Simulation summary

crystal & space group & system & observed & functional & remark & result \\
\hline
CaSiTeO6 & P312, #149 & - & - & r2SCAN+U, scaled to measurement & - & energy of Mn²⁺'s emission from r2SCAN+U 2.41 eV \\
famatinite Cu3SbS4 & - & - & band gap = 0.74 eV (famatinite, 298 K) & HSE06 hybrid DFT & - & computed band gap 0.82 eV \\
NdScSi & I4/mmm, #139 & - & - & r2SCAN+rVV10 & 4f moments left out & net magnetic moment 0.33 μB/atom \\
Zr3GaN & Cmcm & (130) surface & - & r2SCAN meta-GGA & on (130), O nearest to Zr, H to Ga & barrier to splitting adsorbed H2O in r2SCAN 0.42 eV; transition-state energy for splitting H2O in r2SCAN -0.58 eV \\
TaGe2 (tantalum digermanide) & I4/mmm, #139 & (001) face & - & the study of adsorption in HSE06+D4 (starting from r2SCAN's structures) & - & adsorption energy of H by HSE06+D4 -0.30 eV; adsorption energy of Cl by HSE06+D4 -1.08 eV; adsorption energy of H less that of Cl by HSE06+D4 0.78 eV \\
FeCo4Al & C2/m, #12 & (20-1) face & - & r2SCAN meta-GGA & - & surface energy 2.38 J/m2 \\
Cs2Zr9Ru12Al5Sb2 & P-4m2, #115 & - & - & r2SCAN meta-GGA & - & formation energy -0.71 eV/atom \\
Pb2PoO6 & P-31m, #162 & (0001) face & - & r2SCAN meta-GGA & - & surface energy 0.76 J/m2 \\
As3S4Cl & Pmn21, #31 & - & - & r2SCAN meta-GGA & - & bulk modulus 10 GPa \\
TiBe3 & R-3m & (11-26) surface & - & r2SCAN+rVV10 & - & work function 4.45 eV \\
Hf4As8O27 & P1 & - & - & r2SCAN meta-GGA & - & bulk modulus 21 GPa \\
KC3H3O4N2·H2O & Pnnm, #58 & - & - & r2SCAN meta-GGA & - & bulk modulus 23 GPa \\